DFT results

compound & case & theory & result \\
\hline
gaseous Mo(OEt)4 & - & PBE0-D3(BJ) & μ 1.83 D; HOMO eigenvalue -5.10 eV; calculated HOMO–LUMO gap 4.07 eV; ZPE correction to the electronic energy 737.0 kJ/mol; S⦵(298 K) 605 J/(mol K); calculated harmonic wavenumber of the strongest IR absorption band 1089 cm-1 \\
B–Ar pair (neutral atoms, isolated) & positive sign corresponds to δ+ on Ar, lowest electronic state obtained & scalar-relativistic r2SCAN & permanent dipole moment (PDM) at R = 0.3 Å -4.30 D; permanent dipole moment (PDM) at R = 0.35 Å -4.11 D; permanent dipole moment (PDM) at R = 0.4 Å -3.93 D; permanent dipole moment (PDM) at R = 0.45 Å -3.78 D; permanent dipole moment (PDM) at R = 0.5 Å -3.64 D; permanent dipole moment (PDM) at R = 0.6 Å -0.03 D \\